When the Ti-Ni-In compound TiNi₂In₅ (I4/mmm, No. 139) is calculated with r2SCAN, the formation enthalpy is -0.1 eV atom⁻¹. We ran r2SCAN on the scandium gallium germanide Sc₂GaGe₂ (Immm, No. 71) and found that its formation enthalpy is -0.7 eV atom⁻¹. When the yttrium scandium oxide YSc₂O₄ (Cmcm, No. 63) is calculated with r2SCAN, the formation enthalpy is -3.6 eV atom⁻¹. When the calcium platinum germanide Ca₄PtGe₃ (Pmm2, No. 25) is calculated with r2SCAN, the formation enthalpy is -0.8 eV atom⁻¹. We ran r2SCAN on the Sr-Au-In compound Sr₂AuIn₇ (P4̄m2, No. 115) and found that its formation enthalpy is -0.4 eV atom⁻¹. When HgCo(SCN)₄ (I4̄, No. 82) is calculated with r2SCAN, the formation enthalpy is 0.2 eV atom⁻¹. When Pu2(CN2)3 (C2/m) is calculated with r2SCAN, the formation enthalpy is -0.8 eV atom⁻¹. When La₃SbAsO (P2₁/m, No. 11) is calculated with r²SCAN+rVV10, the formation enthalpy is -2.1 eV atom⁻¹. When C₁₂H₁₄Br₂N₂PdS (P1̄, No. 2) is calculated with r²SCAN+rVV10, the formation enthalpy is -0.1 eV atom⁻¹. We ran r2SCAN on Na₂NpO₂F₄ (C2/m, No. 12) and found that its formation enthalpy is -3.1 eV atom⁻¹. We ran r2SCAN on the Sr-Rh-Zn compound Sr₃RhZn₂ (Pnma, No. 62) and found that its formation enthalpy is -0.3 eV atom⁻¹. When RhBi2 (P-1) is calculated with r²SCAN+rVV10, the formation enthalpy is -0.2 eV atom⁻¹. We ran r²SCAN+U on K₂Fe(CO₃)₂ (C2/m, No. 12) and found that its formation enthalpy is -1.8 eV atom⁻¹. When Y3AgAl3Si2 (P-62m) is calculated with r2SCAN, the formation enthalpy is -0.6 eV atom⁻¹. We ran r2SCAN on PbDyCuSe3 (Pnma) and found that its formation enthalpy is -1.2 eV atom⁻¹. When Sr₂Pt₆GeP (Pmmn, No. 59) is calculated with r2SCAN, the formation enthalpy is -0.8 eV atom⁻¹. When the gallium iridium selenide GaIrSe₃ (Pnma, No. 62) is calculated with r2SCAN, the formation enthalpy is -0.5 eV atom⁻¹. When the strontium platinum germanide SrPt₂Ge₂ (P4/nmm, No. 129) is calculated with r2SCAN, the formation enthalpy is -0.8 eV atom⁻¹. We ran r2SCAN on LaPt3Ga6 (P21/m) and found that its formation enthalpy is -0.8 eV atom⁻¹. When the Cr-Fe compound Cr₅Fe (Cmmm, No. 65) is calculated with r2SCAN, the formation enthalpy is 0.1 eV atom⁻¹. We ran r2SCAN on the Sc-Pd-Au compound Sc₅Pd₄Au (P4/mmm, No. 123) and found that its formation enthalpy is -0.9 eV atom⁻¹. When the cesium lutetium mercury telluride CsLuHgTe₃ (Cmcm, No. 63) is calculated with r²SCAN+rVV10, the formation enthalpy is -1.1 eV atom⁻¹. We ran r2SCAN on the thorium vanadium nitride ThVN₃ (P1, No. 1) and found that its formation enthalpy is -1.5 eV atom⁻¹. We ran r2SCAN on Zn2Ga2Sn (I4/mmm) and found that its formation enthalpy is 0.1 eV atom⁻¹. When CaRuF6 (C2/m) is calculated with r²SCAN+rVV10, the formation enthalpy is -2.8 eV atom⁻¹. We ran r2SCAN on the Ca-Mg-Cu compound CaMgCu (P6̄2m, No. 189) and found that its formation enthalpy is -0.1 eV atom⁻¹. We ran r2SCAN on the La-Ga compound La₄Ga₃ (R3̄m, No. 166) and found that its formation enthalpy is -0.5 eV atom⁻¹. We ran r2SCAN on CeAu3Al7 (R-3c) and found that its formation enthalpy is -0.6 eV atom⁻¹. When the Ba-Sr-Au compound Ba₈Sr₂Au (C2/m, No. 12) is calculated with r2SCAN, the formation enthalpy is -0.2 eV atom⁻¹. When Ra₂InO₃Cl (P4/nmm, No. 129) is calculated with r2SCAN, the formation enthalpy is -2.5 eV atom⁻¹. When the potassium scandium tin fluoride KScSnF₆ (P3, No. 143) is calculated with r2SCAN, the formation enthalpy is -3.3 eV atom⁻¹. When the Ca-Cu-Sn compound Ca₂Cu₂Sn₃ (Cmcm, No. 63) is calculated with r2SCAN, the formation enthalpy is -0.4 eV atom⁻¹.